The point defect Pᵢ in ZB gallium arsenide ([defect] = 1×10²⁰ cm⁻³, q = -1, ignoring scattering from mobile carriers) was studied in r2SCAN + T-matrix and Boltzmann transport (remark: this method missed its lab check on dopants that give free carriers; the defect's scattering is probably a little low), where its lattice thermal conductivity at 300 K with defect scattering from force-constant changes only (defect mass neglected) equals 18.9 W/m·K. the Mo(110)/w-Al₀.₆₇Sc₀.₃₃N(0001)/Mo(110) capacitor in short circuit (8 cation planes thick, ordered alloy with zigzag chains of the rarer cation, bcc Mo strained to fit the film, abrupt single-domain model, with W in place of the metal of the electrode's first plane at its top interface, polarized away from the top interface) was studied in PBEsol with a finer k-mesh on r2SCAN+rVV10 geometries (remark: the same calculation in HSE06 missed its lab check), where its electron barrier height for polarization directed away from the interface equals 0.77 eV, its electron injection barrier at the electrode to which the polarization points equals 1.16 eV, its hole barrier height for polarization directed away from the interface equals 2.08 eV and its p-type Schottky barrier with polarisation pointing towards the interface equals 1.69 eV. Within PBEsol on HSE06 geometries, a P_{In}-P_{In} pair in zinc blende indium phosphide (charge -1, spin 1/2, about C1 symmetry, nucleus: P with 3 P at 2.22 to 2.26 Å, part of the defect, 4.81 Å from the atom with the most spin) (remark: this charge is never the stable one) is found to have a net spin within the atom's Voronoi cell of 0.007 electrons. Within LC-ωPBE-D3(BJ)/SMD//B3LYP-D4, the aqueous cleavage of the Si-N bond of SiF3-NHSiH3 (a cluster model of silicon nitride) by HF (1 further explicit water, etchant at 1 mol/L, associative path) (remark: this method missed its lab check) is found to have a relative free energy ΔG of the adduct INT3 at 25 °C with the separated reactants as reference of -42.3 kJ mol⁻¹ and a Gibbs free energy of the product complex relative to the separated reactants at 25 °C of -60.9 kJ mol⁻¹. Within r2SCAN+rVV10, the band of the bend of SiH bonded to two Si and Sn (the higher in wavenumber of 2 such; one mode per cell) at the reacting site after the step SiH4(g) → SiH3* + H* (at the two atoms of one dimer (bare Si and bare Sn)) on clean Si(001)-2×1 (2.4 nm² cell) (remark: not checked against measurements; the product may have lower forms) is found to have an integrated IR absorption intensity per cell, polarised along the surface normal of 0.0 km/mol. Within r2SCAN+rVV10//rev-vdW-DF2, the surface reaction SiH₃Cl(a) → SiH₃(a) + Cl(a) on the Si termination of HfSi(210) (unit cell axes b < c < a) (remark: not checked against measurements) is found to have a ΔE_r (each adsorbed species calculated separately) of -0.46 eV. Within r2SCAN with half a core hole, an O atom (neighbours Zn at 2.04 Å (which has 4 O), Zn at 2.09 Å (4 O), In at 2.11 Å (5 O), In at 2.15 Å (6 O)) in amorphous ternary oxide containing indium and zinc in a mole ratio of 1 to 2 (quenched structure 3, no defects, broadening of 1 eV, energy axis shifted so the ZnO peak matches experiment) (remark: not checked against measurements; a learned potential made the glass) is found to have a X-ray absorption cross-section σ at O K-edge peak 1 of 3 of 1.39 Mb, a σ_peak (O K-edge, 2nd of 3 peaks) of 0.78 Mb and an O K-edge XANES intensity at the top of peak 3 of 3 (as a cross section) of 0.58 Mb. Within r2SCAN on r2SCAN+rVV10 geometries, a C atom (in C2H3O; bonded to 3 H and C) of reacted acetic acid (split into C2H3O (on O and Pt) and OH (on Pt)) on (111) surface of platinum with 25% of its fcc hollows occupied by oxygen in a 2×2 superstructure (adsorbed at a surface density of 0.94 × 10¹⁴ per cm²) (remark: other products may be lower) is found to have a ground-state Bader charge of C of -0.01 e, a Bader charge on C in the core-hole state, including the charge of the hole of -1.09 e and a number of electrons gained by the adsorbate on core-hole formation from Bader analysis, which overestimates the charge transfer of 0.51. The reaction O-SiH2(NEt2)* + NH3 → O-SiH(NH2)(NEt2)* + H2 (co-reactant's ligand exchange; following O-H* + SiH2(NEt2)2 → O-SiH2(NEt2)* + HNEt2; the grafted Si is bonded to one O of the surface) on α-cristobalite SiO₂(101) with a single-silanol surface concentration of 4.9 × 10¹⁴ cm⁻² (simulation cell of area 1.63 nm²) was studied in r2SCAN+rVV10, where its newly formed Si–N bond distance in the final state equals 1.75 Å and its newly formed H–O bond distance in the final state equals 1.01 Å. The etch step COF2(g) → COF (on 1 Ge and 1 Si) + F (on 1 Si) (COF2 breaking its C-F bond) on adsorbate-free Si₀.₅Ge₀.₅(100)-p(2×2) (buckled dimers) (in-plane cell area of 1.22 nm²) was studied in rev-vdW-DF2//r2SCAN+rVV10 (remark: not checked against measurements; one random arrangement of the alloy; the path starts from an adduct; the saddle covers only a later part of the step; the saddle covers only part of the step), where its reverse activation energy equals 1.78 eV. Within HSEsol, a Hᵢ-Al_{Si} pair in zircon-type hafnium silicate (lowest-energy configuration for each charge state) (remark: the pair may not be bound; not checked against measurements) is found to have a trace of the relaxation volume tensor for q = -2, E_F at the VBM of 8.6 Å³, a trace of the relaxation volume tensor for q = -2, E_F at the CBM of 1.4 Å³, a dE_f/dε_∥ ((001) biaxial strain, tension positive, charge state -2, E_F = E_VBM) of -32 meV/%, a strain sensitivity of the defect formation energy under [100] uniaxial tensile stress, signed minimum over orientations (q = -2, Fermi level at VBM) of -26 meV/% and a max. dE_f/dε over orientations (uniaxial stress ∥ [100], tensile ε > 0, q = -2, E_F = E_VBM) of -4 meV/%. A C atom (in CO; bonded to O, and to 4 W of the surface) of the adsorbed product of the step Co(C5H5)(CO)* → Co(C5H5)* + CO* (earlier: CoCp(CO)2 dissociates at its bond to CO) on bare W(110) (coverage 0.88 per nm²) was studied in r2SCAN on r2SCAN+rVV10 geometries (remark: the product may have lower forms), where its ground-state Bader charge of C equals 0.05 e, its Bader charge on C in the core-hole state, including the charge of the hole equals -0.55 e and its number of electrons gained by the adsorbate on core-hole formation from Bader analysis, which overestimates the charge transfer equals 1.09. Within r²SCAN, Ga-doped polar orthorhombic Hf₀.₂₅Zr₀.₇₅O₂ (Pca2₁) with Ga on 6.25% of cation sites and charge-compensating vacancies on 1.56% of O sites (no applied stress, one SQS realization with cell contents Zr₂₃Hf₇Ga₂O₆₃) (remark: not checked against measurements) is found to have an a-axis length of 5.273 Å, a lattice parameter b of 5.051 Å and a unit-cell dimension along the c axis of 5.084 Å. Within rev-vdW-DF2, SiH₃SiH₂SiH₂/NiSi₂(111) (Si termination, CH₂CHCH₂ precoverage 5.2 nm⁻²) (A = 1.15 nm²) (remark: this method missed its lab check on clean surfaces; the surface itself rearranges; an adsorbed state may be short-lived; the layer has a lower arrangement that the search missed; the search may have missed a lower arrangement of the layer) is found to have an E_ads − E_ads(clean surface), positive if weaker of 0.90 eV. the reaction Cu(hfac)(cod)* → Cu(hfac)* + cod* on Al-terminated θ-CuAl2(001) precovered with 1.6 CH3CH(CH2)CH3 per nm² (1.83 nm² cell, cod: 1,5-cyclooctadiene, hfac: hexafluoroacetylacetonate) was studied in optB88-vdW//rev-vdW-DF2 (remark: the same calculation in rev-vdW-DF2 missed its lab check on clean surfaces' barriers; the layer has a lower arrangement that the search missed; the saddle has no imaginary mode on a rigid slab; the surface itself rearranges; the layer rearranges into a lower form than its reference; the clean surface's value is doubtful; further bonds break past the saddle), where its ΔΔE_TS (covered − clean, each vs. gas phase) equals -0.13 eV. Within rev-vdW-DF2, Al(hfac) adsorbed on Rh(100) (hfac: hexafluoroacetylacetonate) is found to have a net charge of the adsorbed species by Bader analysis of 0.44 e, a ΔΦ upon adsorption (1 adsorbate per 1.82 nm²) of 0.21 eV and a highest harmonic vibrational frequency of the adsorbate of 2973 1/cm. Within HSE06 on r2SCAN geometries, an O atom (bonded to 1 In and 2 Ga at 1.84 to 2.16 Å) in amorphous InGaZnO_x (In/Ga/Zn molar ratio 2/3/1) (undefected host, quenched structure no. 6) (remark: such values missed their lab check; a learned potential made the glass) is found to have a nuclear quadrupole coupling constant C_Q of ¹⁷O of 5.40 MHz. the formation of SiH₂(OH)(NH₂) and H₂O from SiH₃(NH₂) and H₂O₂ in aqueous solution (un-ionized molecules at 1 M in pure water, without explicit solvation) was studied in PBE0-D3(BJ)/SMD//B3LYP-D4 (remark: checked against only a few measurements), where its reaction free energy at 25 °C equals -432.8 kJ mol⁻¹. Within detailed balance with unit sticking on r2SCAN+rVV10//rev-vdW-DF2, surface-bound W(C₆H₆)₂ on silicon-terminated tetragonal WSi₂(112) (remark: the same calculation in rev-vdW-DF2 missed its lab check on binding energies) is found to have a base-10 logarithm of the desorption rate constant in s⁻¹ at 200 °C of 3.8. Within r2SCAN+rVV10, a bilayer of boron phosphide on MoSSe (Se-Mo-S from the bottom) with its upper layer shifted 5/6 of the cell's long diagonal from AbA Ac stacking (sites lettered from the bottom, anions in capitals, strained to a common lattice, AbA Ba is at 1/3) (remark: not checked against measurements) is found to have a ΔE w.r.t. AbA Ba stacking of 6.39 meV per unit cell, a van der Waals gap (distance between facing atomic planes) of 3.572 Å and an electrostatic potential offset between vacuum plateaus (top minus bottom) of -571.8 mV. Within rev-vdW-DF2 with HSE06 band edges, interstitial Ru in BiSbTe3 in P2/m (an ordered alloy, with the pure elements as reservoirs) (remark: an unsure finite-size correction; a lower state may be missing; not checked against measurements) is found to have a formation energy (E_F = E_g/2) of 1.59 eV and an equilibrium charge state for a mid-gap Fermi level of 1 e. Cleavage through a sheet of P on N sites in the (100) plane of TiN in Fm-3m (2.79 P per nm² or 1 per 4 primitive cells of the plane, neutral cell, cut between atomic planes 2.12 Å apart, with Ti and N outermost on both sides) was studied in RPBE on rescaled r2SCAN geometries (remark: not checked against measurements), where its W_sep(with P) − W_sep(pure) per P atom for rigid cleavage equals -1.09 eV, its maximum traction under rigid separation (estimated at the r2SCAN peak-traction opening) equals 22.6 GPa and its relative shift of the maximum traction from the pure-crystal value, estimated at the opening of maximum traction in r2SCAN equals -16.0 %. Within r2SCAN on r2SCAN+rVV10 geometries, intact adsorbed GaEt3 on H_fcc/Ru(0001) at θ_H = 1 (adsorbed at a surface density of 0.99 × 10¹⁴ per cm²) is found to have a WF after adsorption of 4.92 eV. Within ωB97M-V//r2SCAN+rVV10, the ligand transfer F* + TiCl4 → Cl* + TiFCl3, which hands Cl to the added Al atom (originally bonded to 5 F; already with 2 Cl in place of as many F) on α-AlF3(01-12) with one added AlF3 unit (1.92 nm² cell) (remark: r2SCAN+rVV10 missed its lab check on barriers; a higher saddle may lie on the way; a lower path may exist; other bonds change too; the barrier may be largely the molecule's release from another site; the product has a lower form) is found to have an overall energy barrier, desorption included (largest energy rise from any state to any later state) of 2.45 eV. Within r²SCAN, rock salt GaN with Cr on 25% of the cation sites (stress-free, one quasi-random Ga36Cr12N48 cell) (remark: not checked against measurements; an electronic state is unsure) is found to have an a-axis length of 4.211 Å. Within LC-ωPBE-D3(BJ)/SMD//B3LYP-D4, the aqueous cleavage of the Si-N bond of Si(NHSiH3)(OH)2-NHSiH3 (a cluster model of silicon nitride) by HF2⁻ (3 further explicit waters, etchant at 1 mol/L, a second alternative to the lowest path found, associative path) (remark: this method missed its lab check; ωB97M-V's Si-N barriers are far below those from measured etch rates) is found to have a free energy of activation ΔG_act (25 °C, max. rise from reactants or any prior minimum) of 59.7 kJ mol⁻¹. A Hᵢ-Ti_{Hf} pair in HfO₂ (hafnia) in #29 (charge state -2, total spin 1/2, approximate point group C1) was studied in PBEsol on HSE06 geometries (remark: the electron may be partly the host's own), where its total spin population on the H atoms equals 0.01 electrons, its total spin population on the Hf atoms equals 0.04 electrons, its total spin population on the O atoms equals 0.08 electrons and its total spin population on the Ti atoms equals 0.87 electrons. Within r2SCAN with HSE06 band edges, the point defect Bi_{La} in rhombohedral LAO in #167 (Δμ_i = 0 for all elements, relative to the elemental phases) (remark: not checked against measurements) is found to have a formation energy (E_F = E_g/2) of 6.95 eV and an equilibrium charge state for a mid-gap Fermi level of 0.00 e. decomposition of adsorbed Ti(CH₂)Cl₃ to adsorbed TiCl₃ and adsorbed CH₂ on Si/Ti-terminated Ti₅Si₃(0001) was studied in RPBE//rev-vdW-DF2 (remark: this method puts whole depositions too far uphill; the program warned about an electronic state), where its ΔE_r (each adsorbed species calculated separately) equals -1.37 eV. Within HSE06, O on Se's site next to a vacancy of W in 2H-WSe2 in P63/mmc (2H polytype, at the measured lattice, charge -2, C1 but nearly Cs symmetry, local vibrational mode: the 2nd highest of 3, an asymmetric W-O-W stretch) (remark: the ground state's spin is unsure) is found to have a harmonic wavenumber for a supercell of 72 lattice sites with single-k-point sampling of 464 1/cm. a lone Mo adatom at a square-microfaceted A step on Au(111) was studied in transition-state theory on r2SCAN+rVV10 (remark: this method missed its lab check on barriers; the adatom is metastable, as it's lower once it enters or rearranges the surface; only a scale, as the barrier is under 3 kT), where its intralayer hop rate per path on the terrace, 25 °C equals 7.2e+10 s⁻¹, its intralayer hop rate per path on the terrace, 100 °C equals 1.3e+11 s⁻¹, its intralayer hop rate per path on the terrace, 250 °C equals 2.5e+11 s⁻¹ and its intralayer hop rate per path on the terrace, 400 °C equals 3.7e+11 s⁻¹. Within RPBE//rev-vdW-DF2, MoO2Br2 adsorbed on Mo(321) precovered with 12.6 NH per nm² (1.11 nm² cell) (remark: the same calculation in rev-vdW-DF2 missed its lab check on clean surfaces; it may split as it lands; a ligand has nearly left the adsorbed molecule; an adsorbed state may be short-lived) is found to have an E_ads − E_ads(clean surface), positive if weaker of 2.51 eV.